* amorphous SiO2 with 4.1 OH per nm², C atom (in a molecule with no bond to the surface; bonded to 3 H and C; one of 2 alike) of intact adsorbed iPrOH, coverage 0.69 per nm²: PBEsol ΔSCF on r²SCAN+rVV10 geometries (remark: not checked against measurements; one small patch, and a learned potential made the glass; the surface is metastable, as it has a lower form) core-level C 1s binding-energy shift (relative to C bonded to 3 H and C in gaseous iPrOH) -0.68 eV
* H-capped Si(111) with H bonded 1:1 to the top-layer Si atoms, C atom (in C2H5O2; bonded to H, 2 O and C) of reacted acetic acid (turned into C2H5O2 (with H from the slab, on Si)), surface concentration Γ = 0.87 nm⁻²: r²SCAN ΔSCF on r²SCAN+rVV10 geometries (remark: not checked against measurements; other products may be lower) core-level C 1s binding-energy shift (relative to C bonded to 2 O and C in gaseous AcOH) -2.61 eV, initial-state part of the C 1s shift (relative to C bonded to 2 O and C in gaseous AcOH) -0.37 eV, final-state (screening) part of the C 1s shift (relative to C bonded to 2 O and C in gaseous AcOH) -2.24 eV
* pristine iridium (111) substrate, C atom (in C6H5CoO; bonded to H, 2 C and Co; one of 5 alike) of the adsorbed product of the step CoCp(CO)2 → Co(C5H5)(CO)* + CO*, surface concentration Γ = 0.98 nm⁻²: PBEsol ΔSCF on r²SCAN+rVV10 geometries (remark: not checked against measurements; the product may have lower forms) core-level C 1s binding-energy shift (relative to C bonded to H, 2 C and Co in gaseous CoCp(CO)2, after adding the adsorbate-free surface's work function) -1.11 eV
* clean α-Al2O3(0001), C atom (bonded to 3 H and S) of intact adsorbed MeSH, surface concentration Γ = 0.73 nm⁻²: r²SCAN ΔSCF on r²SCAN+rVV10 geometries (remark: not checked against measurements) core-level C 1s binding-energy shift (relative to C bonded to 3 H and S in gaseous MeSH) -0.24 eV, initial-state part of the C 1s shift (relative to C bonded to 3 H and S in gaseous MeSH) 0.82 eV, final-state (screening) part of the C 1s shift (relative to C bonded to 3 H and S in gaseous MeSH) -1.06 eV
* Mo(110) slab with a p(2×1) array of O adatoms in threefold-coordinated hollows (½ monolayer), C atom (in C6H18HfN3; bonded to 3 H and N; one of 6 alike) of reacted Hf(NMe2)4 (split into C6H18HfN3 (on Mo and O) and C2H6N (on Mo)), surface concentration Γ = 0.89 nm⁻²: r²SCAN ΔSCF on r²SCAN+rVV10 geometries (remark: not checked against measurements; other products may be lower) core-level C 1s binding-energy shift (relative to C bonded to 3 H and N in gaseous Hf(NMe2)4, after adding the adsorbate-free surface's work function) -0.64 eV, initial-state part of the C 1s shift (relative to C bonded to 3 H and N in gaseous Hf(NMe2)4, after adding the adsorbate-free surface's work function) 1.23 eV, final-state (screening) part of the C 1s shift (relative to C bonded to 3 H and N in gaseous Hf(NMe2)4, after adding the adsorbate-free surface's work function) -1.87 eV
* fully oxygen-covered TiN(111), with the O adatoms extending the N sublattice and a third of them carrying H, C atom (bonded to H and 2 C; one of 5 alike) of intact adsorbed benzaldehyde, surface concentration Γ = 1.08 nm⁻²: r²SCAN ΔSCF on r²SCAN+rVV10 geometries (remark: not checked against measurements; an idealized termination; a bond of the surface opens) core-level C 1s binding-energy shift (relative to C bonded to H and 2 C in gaseous benzaldehyde, 1.38 and 1.40 Å from its heavy neighbours, after adding the adsorbate-free surface's work function) -2.72 eV, initial-state part of the C 1s shift (relative to C bonded to H and 2 C in gaseous benzaldehyde, 1.38 and 1.40 Å from its heavy neighbours, after adding the adsorbate-free surface's work function) -1.02 eV, final-state (screening) part of the C 1s shift (relative to C bonded to H and 2 C in gaseous benzaldehyde, 1.38 and 1.40 Å from its heavy neighbours, after adding the adsorbate-free surface's work function) -1.70 eV
* a-Si3N4 with 4.3 NH2/nm² and 4.3 NH/nm², C atom (bonded to 3 H and N; C-N 1.45 Å; one of 7 alike) of intact adsorbed Zr(NMe2)4, surface concentration Γ = 0.86 nm⁻²: r²SCAN ΔSCF on r²SCAN+rVV10 geometries (remark: not checked against measurements; one small patch, and a learned potential made the glass; the surface is metastable, as it has a lower form; partly dissociated, with a bond stretched by over 18%; a bond of the surface opens) core-level C 1s binding-energy shift (relative to C bonded to 3 H and N in gaseous Zr(NMe2)4) -0.67 eV, initial-state part of the C 1s shift (relative to C bonded to 3 H and N in gaseous Zr(NMe2)4) 0.22 eV, final-state (screening) part of the C 1s shift (relative to C bonded to 3 H and N in gaseous Zr(NMe2)4) -0.89 eV
* bare, unpassivated (110) RuAl, C atom (bonded to 2 O and C, and to Ru of the surface) of intact adsorbed EtCOOH, surface concentration Γ = 1.00 nm⁻²: RPBE ΔSCF on r²SCAN+rVV10 geometries (remark: not checked against measurements) core-level C 1s binding-energy shift (relative to C bonded to 2 O and C in gaseous EtCOOH, after adding the adsorbate-free surface's work function) -3.48 eV
* Si0.5Ge0.5(100)-(2×1):H with one H per dimer atom, C atom (in C2H5; bonded to 2 H and C, and to Si of the surface) of reacted ZnEt2 (split into C2H5Zn (on Ge) and C2H5 (on Si)), surface concentration Γ = 0.82 nm⁻²: HSE06 ΔSCF on r²SCAN+rVV10 geometries (remark: not checked against measurements; one random arrangement of the alloy; other products may be lower) core-level C 1s binding-energy shift (relative to C bonded to 2 H, C and Zn in gaseous ZnEt2) -0.43 eV
* pristine ruthenium (0001) substrate, C atom (bonded to H and C, and to 3 Ru of the surface; one of 2 alike) of intact adsorbed C2H2, surface concentration Γ = 0.99 nm⁻²: r²SCAN ΔSCF on r²SCAN+rVV10 geometries (remark: not checked against measurements) core-level C 1s binding-energy shift (relative to C bonded to H and C in gaseous C2H2, after adding the adsorbate-free surface's work function) -2.45 eV, initial-state part of the C 1s shift (relative to C bonded to H and C in gaseous C2H2, after adding the adsorbate-free surface's work function) 1.98 eV, final-state (screening) part of the C 1s shift (relative to C bonded to H and C in gaseous C2H2, after adding the adsorbate-free surface's work function) -4.43 eV
* pristine rhodium (111) substrate, C atom (bonded to 3 H and C) of intact adsorbed EtCOOH, surface concentration Γ = 1.01 nm⁻²: r²SCAN ΔSCF on r²SCAN+rVV10 geometries (remark: not checked against measurements; the hole is probably overscreened in this small cell; a charge-transfer final state, so the main line may lie higher) core-level C 1s binding-energy shift (relative to C bonded to 3 H and C in gaseous EtCOOH, after adding the adsorbate-free surface's work function) -0.22 eV, final-state (screening) part of the C 1s shift (relative to C bonded to 3 H and C in gaseous EtCOOH, after adding the adsorbate-free surface's work function) -1.21 eV
* surface-hydroxylated m-HfO2(001) (7.6 OH_br/nm²), C atom (in C6H17HfN2O; bonded to 2 H, N and C; one of 2 alike) of the adsorbed product of the step O-Hf(NEtMe)3* + H2O → O-Hf(NEtMe)2(OH)* + HNEtMe (earlier: Hf(NEtMe)4 binds at O-H and loses NEtMe as HNEtMe), surface concentration Γ = 0.95 nm⁻²: r²SCAN ΔSCF on r²SCAN+rVV10 geometries (remark: not checked against measurements; the product may have lower forms) core-level C 1s binding-energy shift (relative to C bonded to 2 H, N and C in gaseous Hf(NEtMe)4) -0.49 eV, initial-state part of the C 1s shift (relative to C bonded to 2 H, N and C in gaseous Hf(NEtMe)4) 0.38 eV, final-state (screening) part of the C 1s shift (relative to C bonded to 2 H, N and C in gaseous Hf(NEtMe)4) -0.87 eV
* bare CoSi2(111), ending in a Si-Co-Si trilayer, C atom (bonded to 3 H and O) of intact adsorbed MeOH, coverage 0.91 per nm²: r²SCAN ΔSCF on r²SCAN+rVV10 geometries (remark: not checked against measurements) core-level C 1s binding-energy shift (relative to C bonded to 3 H and O in gaseous MeOH, after adding the adsorbate-free surface's work function) -0.46 eV, initial-state part of the C 1s shift (relative to C bonded to 3 H and O in gaseous MeOH, after adding the adsorbate-free surface's work function) 2.22 eV, final-state (screening) part of the C 1s shift (relative to C bonded to 3 H and O in gaseous MeOH, after adding the adsorbate-free surface's work function) -2.68 eV
* bare Cu(111), C atom (in C8H8O2Ru; bonded to 2 H and 2 C; one of 2 alike) of reacted tricarbonyl(1,3-cyclohexadiene)ruthenium (split into C8H8O2Ru (on Cu) and CO (on Cu)), coverage 1.14 per nm²: PBEsol ΔSCF on r²SCAN+rVV10 geometries (remark: not checked against measurements; other products may be lower; the hole is probably overscreened in this small cell; a charge-transfer final state, so the main line may lie higher) core-level C 1s binding-energy shift (relative to C bonded to 2 H and 2 C in gaseous Ru(chd)(CO)3, after adding the adsorbate-free surface's work function) -0.83 eV
* heterostructure of SiO2 on 4H-SiC with (1-100) substrate orientation, C atom (bonded to 4 Si at 1.88 to 1.89 Å; 6.4 Å into the 4H-SiC from the interface) in a stack: HSE06 ΔSCF (remark: atoms' shifts narrowly missed their lab check; one small model of the interface) core-level C 1s binding-energy shift (relative to the mean line inside the 4H-SiC) -0.01 eV
* 2H-WS2 [P63/mmc], C on S's site next to a vacancy of W, 2H polytype, at the measured lattice, charge -2, atom: C with 2 S at 1.79 Å and 2 W at 2.13 to 2.25 Å, part of the defect: HSE06 ΔSCF on r²SCAN geometries (remark: such values missed their lab check) core-level C 1s binding-energy shift (relative to C on S's site at charge -2) 2.51 eV
* clean (001)-oriented C54 TiSi2 surface, C atom (bonded to 2 H, C and Zn, and to Ti of the surface; one of 2 alike) of intact adsorbed ZnEt2, surface concentration Γ = 0.64 nm⁻²: RPBE ΔSCF on r²SCAN+rVV10 geometries (remark: not checked against measurements; the thin slab distorts; the surface is metastable, as it has a lower form) core-level C 1s binding-energy shift (relative to C bonded to 2 H, C and Zn in gaseous ZnEt2, after adding the adsorbate-free surface's work function) -1.69 eV
* bare amorphous InGaZnO4, C atom (bonded to 3 H and C; one of 2 alike) of intact adsorbed iPrOH, coverage 0.86 per nm²: HSE06 ΔSCF on r²SCAN+rVV10 geometries (remark: not checked against measurements; one small patch, and a learned potential made the glass) core-level C 1s binding-energy shift (relative to C bonded to 3 H and C in gaseous iPrOH) -0.05 eV
* hydroxylated anatase TiO2(001), with 4.7 terminal OH per nm², C atom (in C6H19N2Si, which has no bond to the surface; bonded to 3 H and N; C-N 1.49 Å; one of 3 alike) of reacted SiMe2(NMe2)2 (turned into C6H19N2Si (with H from the slab, with no bond to the surface)), coverage 0.78 per nm²: HSE06 ΔSCF on r²SCAN+rVV10 geometries (remark: not checked against measurements; the real surface's full reconstruction is left out; other products may be lower) core-level C 1s binding-energy shift (relative to C bonded to 3 H and N in gaseous SiMe2(NMe2)2) 1.04 eV
* pristine cobalt (0001) substrate, C atom (in C4H4S; bonded to H and 2 C, and to Co of the surface; C-C 1.41 to 1.45 Å, C-surface Co 2.06 Å) of reacted thiophene (rearranged), surface concentration Γ = 1.19 nm⁻²: r²SCAN ΔSCF on r²SCAN+rVV10 geometries (remark: not checked against measurements; other products may be lower) core-level C 1s binding-energy shift (relative to C bonded to H and 2 C in gaseous thiophene, after adding the adsorbate-free surface's work function) -1.33 eV, initial-state part of the C 1s shift (relative to C bonded to H and 2 C in gaseous thiophene, after adding the adsorbate-free surface's work function) 1.81 eV, final-state (screening) part of the C 1s shift (relative to C bonded to H and 2 C in gaseous thiophene, after adding the adsorbate-free surface's work function) -3.14 eV
* pristine tungsten (110) substrate, C atom (in C2H6Al; bonded to 3 H and Al, and to W of the surface) of reacted AlMe2Cl (split into C2H6Al (on W) and Cl (on W)), surface concentration Γ = 0.88 nm⁻²: PBEsol ΔSCF on r²SCAN+rVV10 geometries (remark: not checked against measurements; other products may be lower) core-level C 1s binding-energy shift (relative to C bonded to 3 H and Al in gaseous AlMe2Cl, after adding the adsorbate-free surface's work function) -1.58 eV